Calculated properties

- IrGaAl4 (space group I41/amd), (010) surface, 6.3 Å film: HSE06 workfunction 4.52 eV
- Ge2Sb4SeTe7 (space group Pm), Br substituting for Te (site 2 of 7), 1 in 14: r2SCAN+rVV10 energy of substitution -0.12 eV
- TaCo3 (space group I4/mmm), (100) surface, 5.4 Å film: r²SCAN (remark: doubtful) surface energy 2.53 J/m^2
- BaCuGa3 (space group I4mm): PBEsol elastic constant C33 90.02 GPa, elastic constant C44 45.98 GPa, Voigt-Reuss-Hill Poisson ratio ν_VRH 0.266, v_L (polycrystal) 4.021 km s⁻¹, transverse wave speed c_T in a polycrystalline solid 2.270 km s⁻¹, elastic-constant Debye temperature T_D 274.2 K
- (0 1 0)-oriented Sc6Te2Se surface (space group C2/m), slab thickness = 3.8 Å: HSE06 VBM depth below vacuum 3.08 eV
- RuCuO4 (space group Pnc2): mBEEF (remark: doubtful: a missing or small moment may come from starting with too little spin, or none) mean density of states in a window of roughly ±0.4 eV centred on E_F 0.549 states/eV per atom
- Si5C7 (space group Pmm2), neutral silicon-on-carbon antisite (site 6 of 7), 48-site supercell: r²SCAN mean density of states in a window of roughly ±0.4 eV centred on E_F 0.108 states/eV per atom
- Cs2KNa3I6 (space group Cm): r²SCAN formation energy -1.71 eV/atom